DFT results

HSE06 on r2SCAN geometries gives an O atom (bonded to 3 In and 1 Ga; 4.00 Å from the defect) at interstitial H (charge -1; as H on metal; nearest metals Ga at 1.7 Å, Zn at 1.9 Å, Ga at 2.4 Å, Ga at 2.6 Å and Ga at 3.2 Å) in a-InGaZnO4 model prepared by cooling at 3 K/ps (remark: such values missed their lab check; a learned potential made the glass; usually not the lowest form at this charge) a ¹⁷O QCC (C_Q) of -2.74 MHz.